DFT results

At the HSE06 level, CdCN₂ (R-3m) shows a theoretical smallest direct gap of 3.677 eV.

At the r2SCANh level, Sr₂AuP (Fm-3m) shows a theoretical smallest direct gap of 1.635 eV.

At the r2SCAN+D3(BJ)-ATM level, BaZrO₃ (I4/mcm) (+1.5% [110]/[001] shear strain) shows a theoretical smallest direct gap of 3.717 eV. Experimentally, unstrained BaZrO3 (cubic perovskite, Pm-3m) has a smallest direct gap of 5.3 eV (Γ-Γ).

According to HSE06, NaGaO₂ (R-3m) has a theoretical smallest direct gap of 2.856 eV.